{"formula": "V2S3Se", "case": "sheet, +1% biaxial strain in its plane", "xc": "PBEsol", "density of states within about 0.2 eV of the Fermi energy [states/eV per atom]": 0.530, "spin polarization P close to the Fermi level [%]": -21.74, "largest local spin magnetic moment μ_spin [Bohr magnetons]": 0.746, "energy difference ΔE with respect to the unstrained lattice [meV/atom]": 1.903, "mean in-plane 2D stress (positive = tensile) [N/m]": 1.217}